Calculations on the reaction Al* + F* + H(Me2amd)(g) → Al(Me2amd)* + HF(g) (Me2amd = N,N'-dimethylacetamidinate) at a top Al atom (originally bonded to 3 F and 3 O) on F-terminated α-Al2O3(0001) (10.2 F/nm²) (with surface reconstruction, 1.37 nm² surface cell) with ωB97M-V//r2SCAN+rVV10 (remark: not checked against measurements; the starting site has a lower form; the surface has many rebuilt forms, and lower ones may exist) yield a reaction energy of the ligand uptake step of -1.30 eV.
With RPBE//r2SCAN+rVV10, we obtain for the reaction ZrBr* + F* + SiBr4(g) → ZrBr2* + SiFBr3(g) at a top Zr atom (originally bonded to 6 F) on β-ZrF4(-111) (1.80 nm² cell) (remark: not checked against measurements; a state may be metastable) a reaction energy of the ligand uptake step of 0.40 eV.
With r2SCAN+rVV10, we obtain for the reaction Mg* + NH3(g) → Mg(NH3)* at a top Mg atom (originally bonded to 5 Cl) on MgCl2 (10-14) (1.56 nm² slab cell) (remark: not checked against measurements) a reaction energy of the ligand uptake step of -1.15 eV.
Calculations on the reaction Hf(NH3)* + NH3(g) → Hf(NH3)2* at a top Hf atom (originally bonded to 6 F) on amorphous HfF4 model (1.39 nm² slab cell) with r2SCAN+rVV10 (remark: not checked against measurements; one site of one small amorphous model) yield a reaction energy of the ligand uptake step of -1.17 eV.